r2SCAN predicts that orthorhombic Ba₂FP in Pca2₁, #29 has a formation energy from the elements of -2.30 eV per atom.

r2SCAN+rVV10 predicts that LaTiSbS6 in P21/c has an atomic volume of 23.6 Å³/atom.

the RPA on formation and cohesion (on r2SCAN's orbitals) gives rhombohedral AlCo₃O₆ in R3, #146 a RPA cohesive energy of 4.78 eV per atom.

HSE06 gives Mg3SeO6 in R-3 a calculated electronic band gap of 4.61 eV.

r2SCAN+U predicts that triclinic Cu₂NiO₃ in P1̄, #2 has a calculated electronic band gap of 0.37 eV.

r2SCAN+rVV10 predicts that the (100) surface of MoO2Cl in Cm has a surface energy per unit area of 0.13 J/m2.

r2SCAN gives μ-Co₇Ta₆ a modulus of elasticity in shear of 103 GPa and an E of 265 GPa.

r2SCAN gives Mo2CoNiPt3 in C2/m (no spin) an atomic volume of 13.8 Å³/atom.

r2SCAN+rVV10 predicts that triclinic AsSbSe₄ in P1, #1 has a calculated minimum direct band gap of 0.53 eV.

r2SCAN+rVV10 gives orthorhombic As₃RhZn₃ in Cmc2₁, #36 (non-spin-polarized) a ρ of 6.72 g/cc, a cohesive energy per atom of 2.92 eV per atom and a D(EF) of 0.234 per eV per atom.

r2SCAN predicts that cubic CoGeLiV in F4̄3m, #216 has a calculated electronic band gap of 0.00 eV.

r2SCAN gives HfTaN3 in P6/mmm an atomic volume of 14.9 Å³/atom.